DFT results

r2SCAN gives a (0001)-cut slab of Pd<sub>3</sub>Rh<sub>2</sub> (slab thickness ca. 11 Å, Miller indices {111} in the underlying cubic lattice, Ru substitution at the outermost Rh positions) a density of electronic states g(E) within roughly 0.2 eV on either side of the Fermi level of 1.442 states/eV per atom.

vdW-DF3-opt2 predicts that Na2Li4W3O12 [P-1] (remark: doubtful: it includes the strain energy of another functional's geometry) has a mixing enthalpy with respect to R-3 Li<sub>2</sub>WO<sub>4</sub> and R-3 Na<sub>2</sub>WO<sub>4</sub> of 11.16 meV atom⁻¹.

LDA predicts that a germanium-for-silicon substitution (Ge<sub>Si</sub>) (site 2 of 4) in WSi<sub>4</sub>C<sub>5</sub> [P3m1] (1 out of 16) has a density of electronic states g(E) within roughly 0.4 eV on either side of the Fermi level of 0.203 states/eV per atom.

PBEsol predicts that the neutral silver vacancy (V<sub>Ag</sub>) in In<sub>4</sub>AgNi [P4/mmm] (24-atom host supercell, chemical potentials taken from the elemental phases) has a formation energy of 0.6 eV.

r2SCAN predicts that the (11-20) facet of Pt<sub>2</sub>LaSrP<sub>2</sub> [P-3m1] (t<sub>film</sub> = 8.3 Å) has a calculated bandgap of 0.0 eV.

AM05 gives a lead-for-aluminum substitution (Pb<sub>Al</sub>) in AlGaCu<sub>4</sub>TiSc [P4/mmm] (1 out of 4) (remark: doubtful: it includes the strain energy of another functional's geometry) a ΔE<sub>sub</sub> of 1.7 eV.

r2SCAN predicts that the (11-20) facet of InNi<sub>2</sub>Co<sub>2</sub>Sb [P-6m2] (t<sub>film</sub> = 4.2 Å) (remark: not the ground state) has a density of electronic states g(E) within roughly 0.2 eV on either side of the Fermi level of 0.616 states/eV per atom, a spin polarization ratio near the Fermi energy of -28.74 % and a maximum local spin moment of 1.977 μB.

PBEsol gives TaNbV10 [C2/m] a volume of 14 Å^3/atom.

r2SCAN+rVV10 gives a germanium-for-carbon substitution (Ge<sub>C</sub>) (next to 3 Si and 1 Ti) in Ti<sub>2</sub>NbSi<sub>2</sub>C<sub>5</sub> [P3m1] (1 out of 15) a ΔE<sub>sub</sub> of 1.6 eV.

r2SCAN+D3(BJ)-ATM+SOC gives the (11-20) facet of GaCaLiF<sub>6</sub> [P312] (t<sub>film</sub> = 5.1 Å) an ionization potential of 8.7 eV.

r2SCAN predicts that Pt<sub>4</sub>RhV<sub>5</sub> [P4/mmm] has a density of electronic states g(E) within roughly 0.2 eV on either side of the Fermi level of 0.710 states/eV per atom.

r2SCAN predicts that Al5AsTe2Se2 [Immm] (remark: doubtful: the cell and its end members may not have kept one structure) has a mixing enthalpy with respect to Immm Al<sub>5</sub>AsSe<sub>4</sub> and Immm Al<sub>5</sub>AsTe<sub>4</sub> of 13.30 meV atom⁻¹.

r2SCAN gives a freestanding sheet of SnWS<sub>2</sub>Te<sub>2</sub> [Cm] (1 monolayer) (remark: doubtful) a WF of 5.3 eV.

HSE06 gives a (100) film of MgPtIn (about 14 Å thick, with Al for the outermost In) a density of electronic states g(E) within roughly 0.2 eV on either side of the Fermi level of 0.198 states/eV per atom.

r2SCAN gives Zn<sub>3</sub>Fe<sub>4</sub> [I4/mmm] (remark: doubtful) a C<sub>11</sub> of 137.3 GPa, a C<sub>12</sub> of 147.7 GPa, a C<sub>13</sub> of 102.0 GPa, a C<sub>33</sub> of 163.1 GPa and a C<sub>44</sub> of 77.70 GPa.

HISS predicts that a neutral silicon-on-germanium antisite (Si<sub>Ge</sub>) in RhSrGe<sub>2</sub>Si [I4mm] (simulation box of 25 atoms) has a density of electronic states g(E) within roughly 0.4 eV on either side of the Fermi level of 0.300 states/eV per atom.

optB88-vdW gives an antimony-for-titanium substitution (Sb<sub>Ti</sub>) in Ti<sub>2</sub>ZrN<sub>4</sub> [Cmcm] (1 out of 12) (remark: doubtful: it includes the strain energy of another functional's geometry) a ΔE<sub>sub</sub> of 6.4 eV.

MS-PBEl predicts that Al<sub>2</sub>SiSe [I-42d] (remark: doubtful: it includes the strain energy of another functional's geometry) has a formation energy per atom of -0.3 eV atom⁻¹.

PET-OMat-S (machine-learned potential) predicts that the neutral selenium vacancy (V<sub>Se</sub>) (site 3 of 4) in a sheet of WTa<sub>3</sub>Se<sub>8</sub> (36-atom host supercell, chemical potentials taken from the elemental phases) has a formation energy of 2.8 eV.

HSE06 predicts that an iridium-for-arsenic substitution (Ir<sub>As</sub>) in luzonite Cu<sub>3</sub>AsS<sub>4</sub> (1 out of 4) (remark: doubtful: it includes the strain energy of another functional's geometry) has a ΔE<sub>sub</sub> of 0.7 eV.

HSE06 gives a neutral sulfur-on-selenium antisite (S<sub>Se</sub>) in PbMgSSe [P-6m2] (32-atom host supercell, chemical potentials taken from the elemental phases) (remark: doubtful: it includes the strain energy of another functional's geometry) a formation energy of -0.1 eV.

HSE06 gives AgCuCr<sub>2</sub>SbS<sub>6</sub> [C2] a volume of 22 Å^3/atom.

PBEsol gives Al<sub>2</sub>Ga<sub>4</sub>PSb<sub>4</sub>As [P1] a calculated bandgap of 0.3 eV.

r2SCAN gives the (110) facet of Zn<sub>3</sub>Pd<sub>2</sub>Sr<sub>2</sub> [C2/m] (t<sub>film</sub> = 11.4 Å) a surface energy of 1.0 J/m2.